Simulation summary

the gas-phase abstraction Pt(MeCp)(CH3)3 + NH2 → Pt(MeCp)(CH2)(CH3)2 + NH3 | ωB97X-D3(BJ) | reaction entropy change ΔS at 298 K and a pressure of 1 bar: 2.7 J/(mol K) | zero-point energy correction to the reaction enthalpy: 3.3 kJ mol⁻¹
the gas-phase ligand exchange CoCl2 + Al(CH3)3 → Co(CH3)Cl + Al(CH3)2Cl | ωB97X-D3(BJ) | reaction entropy change ΔS at 298 K and a pressure of 1 bar: 14.3 J/(mol K) | zero-point energy correction to the reaction enthalpy: -0.2 kJ mol⁻¹
the gas-phase silylation Co(acac)2 + SiH4 → Co(SiH3)(acac) + Hacac, Hacac: acetylacetone (enol), acac: acetylacetonate | ωB97X-D3(BJ) | reaction entropy change ΔS at 298 K and a pressure of 1 bar: 64.5 J/(mol K) | zero-point energy correction to the reaction enthalpy: 7.8 kJ mol⁻¹
ligand redistribution AlCl₃(g) + AlH₃(g) → AlHCl₂(g) + AlH₂Cl(g) | ωB97X-D3(BJ) | reaction entropy change ΔS at 298 K and a pressure of 1 bar: 21.1 J/(mol K) | zero-point energy correction to the reaction enthalpy: 3.1 kJ mol⁻¹
the gas-phase reaction Al(CH3)3 + Si(OOH)(OSiH3)3 → Al(OOSi(OSiH3)3)(CH3)2 + CH4, second reactant: a molecular model of a hydroperoxide; surface modeled: silica | ωB97X-D3(BJ) (remark: the new group bends back onto the metal, which a surface may not allow) | reaction entropy change ΔS at 298 K and a pressure of 1 bar: -77.2 J/(mol K) | zero-point energy correction to the reaction enthalpy: 3.2 kJ mol⁻¹
gas-phase oxidative addition of HI to RhH(CO)₃ to form RhH₂I(CO)₃ | ωB97X-D3(BJ) (remark: the path may end in a higher isomer of the product) | reaction entropy change ΔS at 298 K and a pressure of 1 bar: -152.2 J/(mol K) | zero-point energy correction to the reaction enthalpy: 14.3 kJ mol⁻¹
gas-phase ligand exchange SiCl4 + SiH2Cl2 → SiHCl3 + SiHCl3 | ωB97X-D3(BJ) | reaction entropy change ΔS at 298 K and a pressure of 1 bar: 10.1 J/(mol K) | zero-point energy correction to the reaction enthalpy: 1.4 kJ mol⁻¹
gas-phase oxidative addition Rh(EtCp) + SiH4 → RhH(EtCp)(SiH3) | ωB97X-D3(BJ) | reaction entropy change ΔS at 298 K and a pressure of 1 bar: -166.8 J/(mol K) | zero-point energy correction to the reaction enthalpy: 7.0 kJ mol⁻¹